Calculated properties

TiV₂MoO₁₀ in P4, no. 75, neutral vanadium-site vacancy, 28 atoms/cell by DFT-PBEsol → theoretical gap between the highest occupied and lowest unoccupied levels 0.334 eV
GaAl₅N₄P₂ in P3m1, no. 156, neutral N-site vacancy (site 2 of 4), 36 atoms/cell by DFT-r2SCAN → theoretical gap between the highest occupied and lowest unoccupied levels 0.000 eV
ZrSn3Se8 in P-1, Cr substituting for Sn (site 1 of 2), 1 in 6 by DFT-HSE06 (remark: doubtful: the moment doesn't fit the electron count, so bands are partly filled on this k-mesh) → theoretical gap between the highest occupied and lowest unoccupied levels 0.000 eV, net magnetic moment of the simulation cell (spin only) 2.5 μ_B, largest atomic spin magnetic moment 3.125 μ_B
Ta₅Nb₂N₇ in P6̄m2, no. 187, vanadium substituting for Nb, 25% V-doped by r2SCAN+D3(BJ)+SOC → theoretical gap between the highest occupied and lowest unoccupied levels 0.000 eV
Cd₇S₄Se₃ in R3, no. 146 by TM → theoretical gap between the highest occupied and lowest unoccupied levels 0.165 eV
Ga2AlP3 in P3m1, neutral Al vacancy (site 1 of 2), 36-atom cell by DFT-PBEsol → theoretical gap between the highest occupied and lowest unoccupied levels 0.000 eV
2H-VSe₂ in P6₃/mmc, no. 194, neutral interstitial Se, 24 atoms/cell by HSE06+D3(BJ) (remark: doubtful: the moment doesn't fit the electron count, so bands are partly filled on this k-mesh) → theoretical gap between the highest occupied and lowest unoccupied levels 0.000 eV, net magnetic moment of the simulation cell (spin only) 5.501 μ_B, largest atomic spin magnetic moment 1.209 μ_B
In₆GaSb₇ in P1, no. 1 by DFT-r2SCAN → theoretical gap between the highest occupied and lowest unoccupied levels 0.019 eV